DFT results

[PBEsol+DMFT] Fe3Al2Si (No. 194), V_Fe^{×}, 36 atoms per supercell: max. long-lived d moment (PM state) = 1.035 μ_B, highest instantaneous on-site magnetic moment of the d electrons = 1.926 μ_B
[PBEsol+DMFT] Ag2MnF6 (C2/m): max. long-lived d moment (PM state) = 2.990 μ_B, highest instantaneous on-site magnetic moment of the d electrons = 3.113 μ_B
[PBEsol+DMFT] BaNi2As2O8 (R-3), P substituting for As, 1 in 8: max. long-lived d moment (PM state) = 1.874 μ_B, highest instantaneous on-site magnetic moment of the d electrons = 1.908 μ_B
[PBEsol+DMFT] Ca2RhAgN (No. 123): max. long-lived d moment (PM state) = 0.072 μ_B, highest instantaneous on-site magnetic moment of the d electrons = 1.153 μ_B, quasiparticle mass enhancement = 1.049
[PBEsol+DMFT] BaPdP (No. 187): max. long-lived d moment (PM state) = 0.024 μ_B, highest instantaneous on-site magnetic moment of the d electrons = 0.667 μ_B, quasiparticle mass enhancement = 1.018
[PBEsol+DMFT] kesterite Cu2ZnGeS4 (I-4), Ru substituting for Zn, 1 in 4: max. long-lived d moment (PM state) = 1.455 μ_B, highest instantaneous on-site magnetic moment of the d electrons = 1.938 μ_B
[PBEsol+DMFT] monoclinic Pt3Si, Fe_Pt (site 1 of 3), x_Fe = 4.17%: max. long-lived d moment (PM state) = 1.958 μ_B, highest instantaneous on-site magnetic moment of the d electrons = 2.374 μ_B
[PBEsol+DMFT] CaCo4Sn6 (I-42m), (001) surface, 9.3 Å film: max. long-lived d moment (PM state) = 0.366 μ_B, highest instantaneous on-site magnetic moment of the d electrons = 1.432 μ_B, quasiparticle mass enhancement = 1.471